Calculated properties

Crystal	Case	Theory	Remark	mid-film strain along the film normal, referenced to bulk with identical in-plane lattice constants [%]
a shorted capacitor of wurtzite Zn0.67Mg0.33O (0001) between Al-ended CoAl(001) electrodes	8 cation planes thick, ordered alloy with zigzag chains of the rarer cation, CsCl-type CoAl strained to fit the film, single domain	r2SCAN+rVV10	not checked against measurements; an interface reacted	0.0